DFT results

Formula & Symmetry & System & Functional & Remark & Substitutional energy [eV] \\
\hline
SrMgZn & P$\bar{6}$m2 & $\mathrm{Cd_{Zn}}$ center, 1 of 12 replaced & rev-vdW-DF2 & doubtful: it includes the strain energy of another functional's geometry & -0.20 \\
In2Ga4As3Sb3 & P31m & S substituting for As, 1 in 9 & PBEsol & doubtful & -0.10 \\
LiLa$_{2}$FeO$_{6}$ & R$\bar{3}$ & $\mathrm{Br_{Fe}}$ center, 1 of 4 replaced & PBEsol & not the ground state & 5.73 \\
SrSn$_{5}$Te$_{6}$ & C2/m & $\mathrm{Ga_{Sn}}$ center (site 3 of 3), 1 of 15 replaced & PBEsol & doubtful & 0.43 \\
Fe$_{3}$Co$_{4}$Ni$_{5}$ & P2/m & $\mathrm{Cu_{Ni}}$ center (site 1 of 3), 1 of 10 replaced & PBEsol & - & 0.41 \\
Mg$_{4}$Ta$_{3}$MnN$_{8}$ & R$\bar{3}$m & $\mathrm{C_{N}}$ center (next to 3 Mg and 3 Ta), 1 of 16 replaced & HSE06 & doubtful: it includes the strain energy of another functional's geometry & 1.78 \\
MnHgTe$_{2}$ & R$\bar{3}$m & $\mathrm{Ga_{Hg}}$ center, 1 of 7 replaced & PBEsol & - & 0.17 \\
CsSiTe$_{3}$ & Cc & $\mathrm{P_{Si}}$ center (site 1 of 2), 1 of 8 replaced & r²SCAN+rVV10 & doubtful: it includes the strain energy of another functional's geometry & 1.33 \\
InGa$_{2}$Al$_{3}$Sb$_{6}$ & Cm & $\mathrm{Hg_{Ga}}$ center (site 2 of 2), 1 of 6 replaced & HSE06 & doubtful: it includes the strain energy of another functional's geometry & 1.21 \\
Sc$_{2}$Ge$_{3}$S$_{3}$Te$_{3}$ & R3m & $\mathrm{Mg_{Sc}}$ center (3-fold site), 1 of 6 replaced & MACE-MPA-0 (machine-learned potential) & doubtful: it includes the strain energy of another functional's geometry & 0.99 \\
LaAu2ZnAl2 & C2/m & Ni substituting for Au, 1 in 8 & GAM & doubtful: it includes the strain energy of another functional's geometry & -0.05 \\
Nb5As4 & I4/m & W substituting for Nb (12-fold site), 1 in 15 & PBEsol & - & 0.55 \\